According to B3LYP-D4/C-PCM with 12 explicit outer waters, [Te(C2H3O2)(OH)3(H2O)2](aq) (octahedral, singlet, ligand bound by 1 carboxyl O; ligand, in any protonation state: acetate) has a mean bond length from Te to the ligand's carboxyl O of 2.607 Å, a mean bond length from Te to hydroxide of 1.969 Å, a mean bond length from Te to water of 2.711 Å, a number of hydrogen bonds donated to the outer waters of 6 and a number of hydrogen bonds accepted from the outer waters of 7.